Computed values

formula; symmetry; system; method; remark; E_form [eV/atom]
Ga6NSbP2As2; Pm; -; HSE06; doubtful: it includes the strain energy of another functional's geometry; -0.27
V3Te2; I4/mmm; sheet, 1 layer; PET-OMAD-S (machine-learned potential); doubtful: it includes the strain energy of another functional's geometry; -0.18